DFT results

| Compound | Space group | Functional | Remark | BP–BAs mixing energy (P63mc endmembers as reference) [meV per atom] |
|---|---|---|---|---|
| As1 B4 P3 | Cm | DFT-HSE06 | doubtful: it includes the strain energy of another functional's geometry | 13.69 |
| As3 B4 P1 | Cm | DFT-HSE06 | doubtful: it includes the strain energy of another functional's geometry | 13.29 |